Computed values

We ran rev-vdW-DF2//r2SCAN+rVV10 on the reaction O-[C2H5]* + MoCl5 → O-MoCl4* + [C2H5]Cl at a full inhibitor layer of iodoethane (bound by EtI + H* → C2H5* + HI; 4.5 per nm²), less one molecule per cell, on amorphous Al2O3 with 7.2 OH per nm² (1.11 nm² cell) (remark: not checked against measurements; one patch of a glass that a learned potential made; the slab has a lower form) and found that its transition-state energy relative to the separated reactants is 0.56 eV, its barrier height measured from the adsorbed state is 1.18 eV, its reaction energy from the separated reactants to the adsorbed products is -1.80 eV and its reaction energy including product desorption, relative to the separated reactants is -1.51 eV. When the reaction Hf(NEtMe)4 → Hf(NEtMe)3* + NEtMe* (Hf(NEtMe)4 = tetrakis(ethylmethylamido)hafnium) at a full inhibitor layer of butanethiol (bound by BuSH → C4H9S* + ½ H2; 5.7 per nm²), less one molecule per cell, on clean (0001) surface of ruthenium (1.57 nm² cell) is calculated with r2SCAN+rVV10 (remark: not checked against measurements; from a constrained structure, not a true saddle), the transition-state energy relative to the separated reactants is 4.62 eV, the barrier height measured from the adsorbed state is 5.36 eV and the ΔE_TS = E_TS(with inhibitor) − E_TS(without inhibitor), best site on each surface is 7.71 eV. We ran optB88-vdW//r2SCAN+rVV10 on the reaction O-H* + Hf(NMe2)4 → O-Hf(NMe2)3* + HNMe2 (Hf(NMe2)4 = tetrakis(dimethylamido)hafnium) at a full inhibitor layer of chlorotrimethylsilane (bound by SiMe3Cl + H* → SiC3H9* + HCl; 2.5 per nm²), less one molecule per cell, on amorphous HfO2 film surface with an areal OH density of 6.7/nm² (1.19 nm² cell) (remark: not checked against measurements; from a constrained structure, not a true saddle; one patch of a glass that a learned potential made) and found that its transition-state energy relative to the separated reactants is -1.10 eV and its ΔE_TS = E_TS(with inhibitor) − E_TS(without inhibitor), best site on each surface is 0.91 eV. We ran r2SCAN+rVV10 on the reaction O-H* + CoCp2 → O-Co(C5H5)* + CpH (CoCp2 = bis(cyclopentadienyl)cobalt) at a full inhibitor layer of acetic acid (bound by AcOH + OH* → C2H3O2* + H2O; 0.7 per nm²) on methylated amorphous SiO2 (a model of SiOCH), with 2.8 Si-CH3 and 1.4 OH per nm² (1.45 nm² cell) (remark: not checked against measurements; from a constrained structure, not a true saddle; one patch of a glass that a learned potential made; the slab may have a lower form; the true top may be higher) and found that its transition-state energy relative to the separated reactants is 1.07 eV, its barrier height measured from the adsorbed state is 1.66 eV and its ΔE_TS = E_TS(with inhibitor) − E_TS(without inhibitor), best site on each surface is 0.56 eV. We ran optB88-vdW//r2SCAN+rVV10 on the reaction MoCl5 → MoCl4* + Cl* at a full inhibitor layer of trimethylamine (bound by NMe3 → C3H8N* + ½ H2; 3.3 per nm²) on bare Mo(110) (1.54 nm² cell) (remark: not checked against measurements; the inhibitors move aside, over an unknown barrier) and found that its transition-state energy relative to the separated reactants is -3.89 eV, its barrier height measured from the adsorbed state is 0.03 eV and its reaction energy from the separated reactants to the adsorbed products is -4.10 eV. We ran r2SCAN+rVV10 on the reaction Hf(OtBu)4 → Hf(OtBu)3* + OtBu* (Hf(OtBu)4 = tetrakis(tert-butoxo)hafnium) at a full inhibitor layer of acetylacetone (enol) (bound by Hacac → C5H7O2* + ½ H2; 2.7 per nm²) on bare W(110) (1.48 nm² cell) (remark: not checked against measurements; from a constrained structure, not a true saddle; the inhibitors move aside, over an unknown barrier) and found that its transition-state energy relative to the separated reactants is 4.04 eV, its barrier height measured from the adsorbed state is 4.92 eV and its ΔE_TS = E_TS(with inhibitor) − E_TS(without inhibitor), best site on each surface is 6.95 eV. When the reaction N-H* + Hf(NMe2)4 → N-Hf(NMe2)3* + HNMe2 (Hf(NMe2)4 = tetrakis(dimethylamido)hafnium) at a full inhibitor layer of trichloro(propyl)silane (bound by Si(nPr)Cl3 + H* → SiC3H7Cl2* + HCl; 2.6 per nm²) on a-Si3N4 with 4.3 NH2/nm² and 4.3 NH/nm² (1.16 nm² cell) is calculated with HSE06-D3(BJ)//r2SCAN+rVV10 (remark: not checked against measurements; an unconfirmed saddle; its edge-sharing tetrahedra may be unusually reactive; one patch of a glass that a learned potential made; the slab has a lower form), the transition-state energy relative to the separated reactants is 1.78 eV, the barrier height measured from the adsorbed state is 2.61 eV and the ΔE_TS = E_TS(with inhibitor) − E_TS(without inhibitor), best site on each surface is 2.71 eV. When the reaction [CH3S]* + Ru(EtCp)2 → EtCp* + [CH3S]Ru(EtCp) (Ru(EtCp)2 = bis(ethylcyclopentadienyl)ruthenium) at a full inhibitor layer of methanethiol (bound by MeSH → CH3S* + ½ H2; 6.1 per nm²), less one molecule per cell, on clean (111) surface of copper (1.48 nm² cell) is calculated with optB88-vdW//r2SCAN+rVV10 (remark: not checked against measurements; a lower path may exist; from a constrained structure, not a true saddle; the products lie above the transition state), the transition-state energy relative to the separated reactants is 1.79 eV. When the reaction Si-N + HF → Si-F + H-N of one molecule with one Si-N bond in amorphous SiBCN with 8% H (modelled as Si28B24N54C8H10) (lowest found in a search over such bonds) is calculated with PBE0-D3(BJ) on r2SCAN+rVV10 geometries (remark: barely checked against measurements; the glass is a bond-switching model; this glass's gap and easiest reactions may be those of defects; probably about 0.2 eV too low, to judge by coupled cluster on molecules; the molecule may have easier ways to react; the attacked bond doesn't fully break), the reaction barrier measured from the free molecule and the empty glass is -0.61 eV. We ran r2SCAN+rVV10 on the reaction O-H* + GeCl4 → O-GeCl3* + HCl on a-Si2N2O with NH2, OH and NH surface densities of 1.7, 3.4 and 3.4 nm⁻² (1.18 nm² cell) (remark: this method missed its lab check on barriers; its edge-sharing tetrahedra may be unusually reactive; one patch of a glass that a learned potential made; the slab has a lower form) and found that its transition-state energy relative to the separated reactants is 0.05 eV. When the reaction O-H* + Hf(NMe2)4 → O-Hf(NMe2)3* + HNMe2 (Hf(NMe2)4 = tetrakis(dimethylamido)hafnium) at a full inhibitor layer of trimethoxy(propyl)silane (bound by Si(nPr)(OMe)3 + H* → SiC5H13O2* + CH4O; 2.0 per nm²) on amorphous TiO2 with 4.1 OH per nm² (1.46 nm² cell) is calculated with r2SCAN+rVV10 (remark: not checked against measurements; from a constrained structure, not a true saddle; one patch of a glass that a learned potential made; other bonds change too; the top may be a constrained point on the way into the layer), the transition-state energy relative to the separated reactants is -0.19 eV, the barrier height measured from the adsorbed state is 0.70 eV and the ΔE_TS = E_TS(with inhibitor) − E_TS(without inhibitor), best site on each surface is 1.99 eV. When the reaction [C5H4N]* + Ru(PhEt)(Et-chd) → [C5H4N]Ru(PhEt)* + Et-chd (Ru(PhEt)(Et-chd) = (1-ethyl-1,4-cyclohexadiene)(ethylbenzene)ruthenium) at a full inhibitor layer of pyridine (bound by pyridine → C5H4N* + ½ H2; 4.5 per nm²) on clean TiN(100) surface (1.78 nm² cell) is calculated with r2SCAN+rVV10 (remark: not checked against measurements; from a constrained structure, not a true saddle), the transition-state energy relative to the separated reactants is 5.53 eV.